Sc4In2O [I4/mmm] | GGA-PBEsol (remark: without LO-TO splitting) | ω_max(Γ): 487 cm^-1
MgMnAu2(110) [P4/mmm], film thickness 4.5 Å | GGA-PBEsol | largest local spin magnetic moment μ_spin: 4.139 Bohr magnetons
Ag3Cu4 [P1], neutral Ag vacancy (next to 5 Ag and 7 Cu), 35-atom cell, Cu-rich | HSE (remark: doubtful: it includes the strain energy of another functional's geometry) | defect formation energy: 1.03 eV
Ti2NbMn3 [P4/mmm] | r²SCAN (remark: doubtful) | cell length a: 3.031 angstrom | c: 9.119 angstrom
Ba4SSe3 [R-3m], neutral Ba vacancy (next to 3 S and 3 Se), 32-atom cell, from the pure elements | HSE (remark: doubtful: it includes the strain energy of another functional's geometry) | defect formation energy: 8.00 eV
Y4TaN5 [I4], oxygen-on-nitrogen substitution (O_N) (6-fold site), 1/20 substitution | GGA-PBEsol | average DOS within approximately ±0.4 eV of the Fermi level: 0.231 states/eV per atom
Y5CN4 [R-3m], neutral native carbon interstitial (C_i), 30-atom supercell | GGA-PBEsol | average DOS within approximately ±0.4 eV of the Fermi level: 0.117 states/eV per atom
V4C2PS(11-20) [P-6m2], film thickness 7.6 Å | r²SCAN | WF: 5.14 eV